[HSE] diamond cubic Si, Mgᵢ: distance from the Mg atom to its nearest neighbour, Si (charge +2) = 2.49 Å, distance from the Mg atom to its nearest neighbour, Si (charge +1) = 2.49 Å
[HSE] GeSi3 in P-4m2, Mg on Ge's site, an ordered alloy: distance from the Mg atom to its nearest neighbour, Si (charge 0) = 2.56 Å, displacement of the Mg atom from the lattice site (charge 0) = 0.03 Å, distance from the Mg atom to its nearest neighbour, Si (charge -1) = 2.50 Å, displacement of the Mg atom from the lattice site (charge -1) = 0.02 Å, distance from the Mg atom to its nearest neighbour, Si (charge -2) = 2.49 Å, displacement of the Mg atom from the lattice site (charge -2) = 0.02 Å